First-principles data

## CaHf4Ir5 (P4/mmm)
r²SCAN results
spectral extent of optical hyperbolicity: 0.00 eV
absorptive part ε_2 of the interband dielectric function averaged from 800 to 2500 nm: 41